Simulation summary

crystal & system & theory & remark & optical effective mass of the holes [m_e] & unscreened plasma energy [eV] \\
\hline
F-43m GaAs containing 6.9×10²⁰ cm⁻³ of Mn_Ga defects (3.12% of Ga sites) & neutral dopant in a -43m configuration, repeated periodically, cell clamped at the dopant-free r2SCAN lattice, SO coupling ignored & DFT-r2SCAN & the same calculation in HSE06 missed its lab check; the mass is rough, as the band is strongly mixed & 0.455 & 1.44 \\